DFT results

We ran DFT-LDA on CrPdAg$_2$ (space group P4/mmm) and found that its net spin moment is 1.07 μB/atom.
We ran HSE06 hybrid DFT on a slab cut parallel to the (110) plane of Sr$_2$Au$_2$Bi (about 14 Å thick (on the ordered crystal's own axes)) and found that its density of states N(E) averaged over approximately E$_F$ ± 0.2 eV is 0.250 states/eV per atom.
When TiIrCoSi (space group F$\bar{4}$3m) is calculated with r2SCAN+SOC (remark: not the ground state), the net spin moment is 0.50 μB/atom.
We ran SOGGA on LaRh$_2$Si$_2$N (space group I4/mmm) (remark: doubtful: it includes the strain energy of another functional's geometry) and found that its formation energy per atom is -1.22 eV/atom.
We ran DFT (PBEsol) on BaNiSi (space group P4/nmm) and found that its elastic constant C$_{33}$ is 23.60 GPa, its elastic constant C$_{44}$ is 6.72 GPa, its polycrystalline Poisson's ratio ν (Hill average) is 0.244, its longitudinal sound velocity v$_l$ (polycrystalline) is 2.935 km/s, its speed of sound (shear waves, polycrystal) is 1.708 km/s and its θ$_D$ from elastic constants is 191.1 K.
When a (110)-oriented surface of Zr$_4$FeGa (space group P4/mcc) (13.7 Å film) is calculated with N12, the vacuum work function is 2.88 eV.
We ran HSE06 hybrid DFT on the (101) surface of Co4PdAl5 (space group P4/mmm) (8.3 Å film) and found that its computed band gap E$_g$ is 0.00 eV.
When a (11$\bar{2}$0)-oriented surface of SnGe$_3$Se$_3$Te (space group R3m) (6.1 Å film) is calculated with DFT-LDA, the VBM depth below vacuum is 5.20 eV.
When P-site Ge in Rb$_4$CdP$_2$ (space group R$\bar{3}$m) (1 in 8) is calculated with HSE06 hybrid DFT (remark: doubtful), the computed largest energy gap near the Fermi level is 0.715 eV and the computed highest occupied to lowest unoccupied eigenvalue gap is 0.715 eV.
We ran r2SCAN meta-GGA on Li$_4$AgCu (space group Amm2) and found that its density is 3.634 g/cm^3, its avg. NN distance r$_{NN}$ is 2.707 Å, its cell length a is 4.536 Å, its b lattice parameter is 2.760 Å, its cell length c is 14.54 Å and its average bond length from Ag to its 12 closest atoms is 2.805 Å.
When Sr$_2$AgZn (space group P4/mmm) is calculated with DFT-LDA, the computed band gap E$_g$ is 0.00 eV.
We ran PET-MAD-S 1.6 (machine-learned potential) on BZrN2Cl (space group I-4m2) and found that its Hill shear modulus is 34.35 GPa, its Young's modulus (Voigt–Reuss–Hill average) is 95.55 GPa, its elastic constant C$_{11}$ is 172.4 GPa, its elastic constant C$_{12}$ is 142.0 GPa, its elastic constant C$_{13}$ is 95.52 GPa and its elastic constant C$_{33}$ is 319.1 GPa.
We ran HSE06+D3(BJ) on N-site As (site 1 of 3) in N$_5$S$_5$Cl (space group C2/c) (1 in 20) (remark: doubtful: it includes the strain energy of another functional's geometry) and found that its ΔE$_{sub}$ is 0.33 eV.
When a (110)-oriented surface of Y$_5$RhPd$_4$ (space group P4/mmm) (4.9 Å film) is calculated with HSE06 hybrid DFT (remark: doubtful), the density of states N(E) averaged over approximately E$_F$ ± 0.2 eV is 0.563 states/eV per atom.
We ran PBE0-1/3 on a neutral Be interstitial in BeZn6S4Te3 (space group Cm) (28-atom cell) and found that its computed largest energy gap near the Fermi level is 2.670 eV and its computed highest occupied to lowest unoccupied eigenvalue gap is 2.670 eV.
We ran r2SCAN meta-GGA on Nb-site La in cubic perovskite BaNbO$_3$ (space group Pm$\bar{3}$m) (1 in 7) and found that its density of states N(E) averaged over approximately E$_F$ ± 0.4 eV is 0.230 states/eV per atom.